Calculated properties

When LiBaCuGe(001) surface (space group P2_1/m) is calculated with PBE, the surface energy γ is 0.55 J/m².

When TlScTe2(10-17) surface (space group R-3m) is calculated with r2SCAN+rVV10, the surface energy γ is 0.41 J/m².

We ran r2SCAN+rVV10 on the (111) surface of LaPd3B (space group Pm-3m) and found that its surface energy γ is 1.14 J/m².

We ran PBE on L10 TaIr(112) surface and found that its surface energy γ is 2.59 J/m².

We ran r2SCAN on KBi2Te4(0001) surface (space group R-3m) and found that its surface energy γ is 0.09 J/m².

When SrRh2P2(105) surface (space group I4/mmm) is calculated with PBE, the surface energy γ is 0.76 J/m².

We ran r2SCAN on IrPtSi3(0001) surface (space group P-3m1) and found that its surface energy γ is 1.32 J/m².

When the (0001) surface of K2Pt3Tl5 (space group P6/mmm) is calculated with r2SCAN, the surface energy γ is 0.01 J/m².

We ran r2SCAN+rVV10 on BaCdO2(001) surface (space group Pnma) and found that its surface energy γ is 1.11 J/m².

When ordered Mg1.5Hg0.5Pd(001) surface (space group P4/mmm) is calculated with r2SCAN, the surface energy γ is 0.76 J/m².

We ran r2SCAN on BaAl2(211) surface (space group Fd-3m) (remark: perhaps lowered by a distortion) and found that its surface energy γ is 0.59 J/m².

When CsCl-type LuIr(110) surface is calculated with PBE, the surface energy γ is 1.60 J/m².

When LaPd3Se4(110) surface (space group Pm-3n) (same facet, different termination) is calculated with r2SCAN+rVV10, the surface energy γ is 0.85 J/m².

When ZrSeS(100) surface (space group P2/m) is calculated with r2SCAN+rVV10, the surface energy γ is 0.34 J/m².

When LaMg2Pd(112) surface (space group Cmcm) is calculated with r2SCAN+rVV10, the surface energy γ is 1.10 J/m².

When Zr3Nb2GaSi3(10-10) surface (space group P6_3/mcm) is calculated with r2SCAN, the surface energy γ is 1.96 J/m².